Computed values

TaMoN2 in P-6m2 by DFT (PBEsol) => lowest zone-centre optic mode frequency (negative when imaginary) 158.7 cm^-1
GaN, -3% biaxial strain in the (11-20) plane by Stillinger-Weber (force field) => lowest zone-centre optic mode frequency (negative when imaginary) 172.9 cm^-1